Within r²SCAN, an O atom (bonded to 2 In and 2 Zn; 3.39 Å from the defect) at interstitial H (charge -1; as a hydroxyl; nearest metals Zn at 2.5 Å, In at 2.7 Å, In at 2.9 Å, Zn at 3.0 Å and In at 3.4 Å) in underdense amorphous InGaZnO4 of density 5.24 g/cm³ (remark: such values missed their lab check; a learned potential made the glass; the structure isn't a minimum in HSE06; it may ionize in a larger cell; metals trap two of the electrons, and in HSE06 such forms are almost never as stable as charge +1; the sign means little, as η is near 1) is found to have a quadrupole coupling C_Q of ¹⁷O of -2.80 MHz and a field-gradient asymmetry η of 0.98.